At the DFT-HSE06 level, Fr2In4O7 [P-31m] shows a calculated direct gap E_g^dir of 2.76 eV, a calculated energy gap including spin-orbit interaction of 2.63 eV and a calculated lowest direct energy gap with spin–orbit effects of 2.63 eV.

At the DFT-HSE06 level, Tl2B12H12 [Fm-3] shows a calculated direct gap E_g^dir of 5.75 eV, a calculated energy gap including spin-orbit interaction of 4.70 eV and a calculated lowest direct energy gap with spin–orbit effects of 5.09 eV.

According to DFT-HSE06, KNaTiO3 [C2/c] has a calculated direct gap E_g^dir of 5.46 eV and a calculated energy gap including spin-orbit interaction of 5.44 eV.

At the DFT-HSE06 level, Rb2LiPuBr5 [Cmc21] shows a calculated direct gap E_g^dir of 1.12 eV.

According to DFT-HSE06, BaCoSiO4 [P63] has a calculated direct gap E_g^dir of 4.46 eV.

According to DFT-HSE06, C14H8I2N4 [P21/c] has a calculated direct gap E_g^dir of 3.12 eV, a calculated energy gap including spin-orbit interaction of 2.85 eV and a calculated lowest direct energy gap with spin–orbit effects of 2.85 eV.

At the DFT-HSE06 level, Y2CoPdO6 [P21/c] shows a calculated direct gap E_g^dir of 2.54 eV.

At the DFT-HSE06 level, BaCe(CO3)2F [R-3m] shows a calculated direct gap E_g^dir of 4.65 eV.